* vapor-phase ligand metathesis of TiHBr3 with AlH3 giving TiH2Br2 and AlH2Br: ωB97X-D3(BJ) Ti-Br distance (reacting bond in the first reactant) 2.30 Å, Ti-Br Mayer bond order (reacting bond in the first reactant) 1.20, Hirshfeld charge on the Ti in the first reactant 0.34 e, Al-H distance (reacting bond in the second reactant) 1.59 Å, Al-H Mayer bond order (reacting bond in the second reactant) 0.95, Hirshfeld charge on the Al in the second reactant 0.49 e
* the transition state of the gas-phase protolysis Ti(OH)2Br2 + H2O → Ti(OH)3Br + HBr, singlet path: ωB97X-D3(BJ) Ti-Br distance (breaking bond) 3.33 Å, Ti-Br Mayer bond order (breaking bond) 0.21, H-O distance (breaking bond) 1.25 Å, H-O Mayer bond order (breaking bond) 0.37, Ti-O distance (forming bond) 1.92 Å, Ti-O Mayer bond order (forming bond) 0.72
* the reactant complex of the gas-phase ligand exchange TiH2Br2 + AlH3 → TiH3Br + AlH2Br, singlet: ωB97X-D3(BJ) Ti-Br distance (bond that the reaction breaks) 2.31 Å, Ti-Br Mayer bond order (bond that the reaction breaks) 1.19, Al-H distance (bond that the reaction breaks) 1.75 Å, Al-H Mayer bond order (bond that the reaction breaks) 0.42, Ti-H distance (bond that the reaction forms) 1.78 Å, Ti-H Mayer bond order (bond that the reaction forms) 0.52